| crystal | symmetry | system | theory | result |
|---|---|---|---|---|
| Au3Cu | Pm-3m | Ga substituting for Cu, 1 in 8 | GGA-PBEsol | ΔE_sub -0.3 eV |
| Ta2CrS5Se | Cm | - | OFR2 | near-Fermi-level density of states (DOS, window half-width ≈ 0.2 eV) 0.404 states/eV per atom; near-E_F spin polarization -99.69 %; maximum spin magnetic moment on a single atom 2.066 μB |
| Fr3Bi | - | (110)-oriented film, slab thickness of about 10 Å | GGA-PBEsol | unit-cell edge length a 6.632 angstrom; lattice constant b 9.379 angstrom; ⟨d_NN⟩ 3.935 angstrom; distance between the outermost atomic planes 7.581 angstrom |
| KCu2NbSe4 | Pm | Ni incorporated on the Cu sublattice (site 2 of 2), 1/8 substitution | r²SCAN | net spin magnetic moment per cell 1 μB; maximum spin magnetic moment on a single atom 0.820 μB |